## hydroxylated m-HfO2(001) slab carrying 7.6 bridging OH groups per square nanometre, reaction O-H* + O-Zr(NMe2)3* → (O)2Zr(NMe2)2* + HNMe2 (later ligand exchange; following O-H* + Zr(NMe2)4 → O-Zr(NMe2)3* + HNMe2; the grafted Zr is bonded to two O and one OH of the surface), 1.06 nm² cell
r²SCAN+rVV10 results
remark: charges from the smooth valence density
net Bader charge of the reacting O at the TS: -1.35 e
net Bader charge of the reacting H at the TS: 0.60 e
net Bader charge of the reacting Zr at the TS: 2.53 e
net Bader charge of the reacting N at the TS: -1.30 e

## OH-terminated β-Ga2O3(010) with 5.8 terminal OH/nm² plus 5.8 bridging OH/nm², reaction O-H* + O-GaCl2* → (O)2GaCl* + HCl (later ligand exchange; following O-H* + GaCl3 → O-GaCl2* + HCl; the grafted Ga is bonded to one O and two OH of the surface), 1.37 nm² cell
r²SCAN+rVV10 results
remark: the saddle may be that of another motion
Bader charge on the reacting O atom in the transition state: -1.27 e
Bader charge on the reacting H atom in the transition state: 0.34 e
Bader charge on the reacting Cl atom in the transition state: -0.33 e